Simulation summary

DFT-r2SCAN run on Ta substituting for Al at the Σ5 (310)[001] symmetric tilt grain boundary in L12 Al3Sc, substituting for Al 2.2 Å from the boundary plane, one solute atom per 1.06 nm² (remark: not checked against measurements) finished: impurity segregation energy with respect to a substitutional lattice site in bulk Al₃Sc (negative if bound) = -0.54 eV